DFT-r2SCAN gives an In atom (neighbours O at 2.04, 2.08, 2.17, 2.17 and 2.32 Å; nearest metal In at 3.15 Å; 4.93 Å from the defect) at an O vacancy (charge +1; the missing O was bonded to 1 In, 1 Ga and 2 Zn; nearest metals Zn at 1.9 Å, Ga at 2.0 Å, In at 2.5 Å, Zn at 2.9 Å and Ga at 3.7 Å) in a-InGaZnO<sub>4</sub> (cooling rate 3 K/ps) (remark: a learned potential made the glass; this form is never the stable one in HSE06) a net s spin on the atom (in its PAW sphere) of 0.004 electrons, a net p spin on the atom (in its PAW sphere) of 0.003 electrons and a net d spin on the atom (in its PAW sphere) of 0.001 electrons.
LAK on r²SCAN geometries gives a Ga atom (neighbours O at 1.93, 1.98, 2.02 and 2.03 Å; nearest metal Ga at 2.72 Å; 1.66 Å from the defect) with the most spin in its sphere at an O vacancy (charge +1; the missing O was bonded to 3 Ga; nearest metals Ga at 1.7 Å, Ga at 1.7 Å, Ga at 2.5 Å, Ga at 3.1 Å and Ga at 3.1 Å) in a-Ga<sub>2</sub>O<sub>3</sub> (remark: a learned potential made the glass; this form is never the stable one in HSE06) a net s spin on the atom (in its PAW sphere) of 0.107 electrons, a net p spin on the atom (in its PAW sphere) of 0.079 electrons and a net d spin on the atom (in its PAW sphere) of 0.011 electrons.
HSE06 on r²SCAN geometries predicts that an In atom (neighbours O at 2.12, 2.19, 2.21, 2.26 and 2.26 Å; nearest metal In at 3.11 Å; 2.02 Å from the defect) with the most spin in its sphere at an O vacancy (charge +1; the missing O was bonded to 4 In; nearest metals In at 2.0 Å, In at 2.0 Å, In at 2.3 Å, In at 3.6 Å and In at 3.7 Å) in In-Ga-Zn oxide (amorphous, 5:1:3 metal atomic ratio) (remark: a learned potential made the glass; it may ionize in a larger cell; this form is never the stable one in HSE06) has a net s spin on the atom (in its PAW sphere) of 0.057 electrons, a net p spin on the atom (in its PAW sphere) of 0.039 electrons and a net d spin on the atom (in its PAW sphere) of 0.008 electrons.
HSE06 on r²SCAN geometries predicts that a Zn atom (neighbours O at 1.94, 2.01, 2.03 and 2.08 Å; H at 1.73 Å; nearest metal Ga at 2.72 Å; 1.73 Å from the defect) at interstitial H (charge 0; as H on metal; nearest metals Zn at 1.7 Å, Zn at 1.9 Å, Zn at 2.9 Å, Zn at 3.0 Å and Ga at 3.1 Å) in amorphous Ga-Zn oxide (Ga:Zn = 1:2) (remark: a learned potential made the glass; this form is never the stable one in HSE06) has a net s spin on the atom (in its PAW sphere) of -0.013 electrons, a net p spin on the atom (in its PAW sphere) of 0.002 electrons and a net d spin on the atom (in its PAW sphere) of 0.084 electrons.
HSE06 on r²SCAN geometries predicts that a Zn atom (neighbours O at 1.92, 1.96, 1.96 and 2.07 Å; H at 1.79 Å; nearest metal Zn at 2.93 Å; 1.79 Å from the defect) at interstitial H (charge 0; as H on metal; nearest metals Zn at 1.7 Å, Zn at 1.8 Å, In at 2.3 Å, In at 2.7 Å and Zn at 3.5 Å) in amorphous In-Zn oxide (In:Zn = 1:2) (remark: a learned potential made the glass; this form is never the stable one in HSE06) has a net s spin on the atom (in its PAW sphere) of -0.010 electrons, a net p spin on the atom (in its PAW sphere) of -0.006 electrons and a net d spin on the atom (in its PAW sphere) of 0.053 electrons.
LAK on r²SCAN geometries predicts that a Ga atom (neighbours O at 1.80, 1.81, 1.89 and 1.89 Å; nearest metal Ga at 3.09 Å; 2.49 Å from the defect) at interstitial H (charge 0; as H on metal; nearest metals Zn at 1.9 Å, Zn at 2.5 Å, Ga at 2.5 Å, Zn at 2.7 Å and Ga at 3.0 Å) in amorphous In-Ga-Zn oxide (In:Ga:Zn = 1:3:2) (remark: a learned potential made the glass; the structure isn't a minimum in HSE06; this form is never the stable one in HSE06) has a net s spin on the atom (in its PAW sphere) of -0.003 electrons, a net p spin on the atom (in its PAW sphere) of -0.005 electrons and a net d spin on the atom (in its PAW sphere) of 0.000 electrons.
HSE06 on r²SCAN geometries predicts that a Zn atom (neighbours O at 1.92, 1.97, 2.05 and 2.05 Å; H at 1.70 Å; nearest metal In at 2.91 Å; 1.7 Å from the defect) at interstitial H (charge 0; as H on metal; nearest metals Zn at 1.7 Å, Ga at 2.0 Å, Zn at 2.3 Å, Ga at 2.5 Å and Ga at 3.4 Å) in In-Ga-Zn oxide (amorphous, 1:1:2 metal atomic ratio) (remark: a learned potential made the glass; the structure isn't a minimum in HSE06; this form is never the stable one in HSE06) has a net s spin on the atom (in its PAW sphere) of -0.010 electrons, a net p spin on the atom (in its PAW sphere) of -0.002 electrons and a net d spin on the atom (in its PAW sphere) of 0.070 electrons.
LAK on r²SCAN geometries predicts that a Ga atom (neighbours O at 1.84, 1.90 and 1.91 Å; nearest metal Ga at 2.82 Å; 1.92 Å from the defect) with the most spin in its sphere at an O vacancy holding one H (charge 0; as H on metal; the missing O was bonded to 3 Ga; nearest metals Ga at 1.7 Å, Ga at 1.9 Å, Ga at 2.2 Å, Zn at 3.1 Å and Ga at 3.1 Å) in amorphous ternary oxide containing gallium and zinc in a mole ratio of 2 to 1 (remark: a learned potential made the glass; this form is never the stable one in HSE06) has a net s spin on the atom (in its PAW sphere) of 0.130 electrons, a net p spin on the atom (in its PAW sphere) of 0.108 electrons and a net d spin on the atom (in its PAW sphere) of 0.004 electrons.